* AgCu3O2 (R-3m), Zn on Cu's site: r2SCAN with HSE06 band edges (remark: further charges may be stable) E_ZPL (hole capture, initial charge 0) 1.34 eV, Franck–Condon shift for hole capture at charge 0 0.12 eV, mean phonon energy Eph for capture of a hole by the 0 charge state 41 meV, classical activation barrier to radiationless hole capture at a centre of charge 0 3.18 eV, vertical emission energy for radiative hole capture by the 0 state 1.22 eV, PL FWHM (300 K, hole capture, initial charge 0) 0.20 eV
* Cd1 Mg1 Se2 (P-4m2), V(Se): r2SCAN+rVV10 with HSE06 band edges (remark: further charges may be stable) E_ZPL (hole capture, initial charge +1) 1.62 eV, Franck–Condon shift for hole capture at charge +1 1.20 eV, mean phonon energy Eph for capture of a hole by the +1 charge state 13 meV, lower limit on the Huang–Rhys factor for hole capture by a center of charge +1 95.6, classical activation barrier to radiationless hole capture at a centre of charge +1 0.04 eV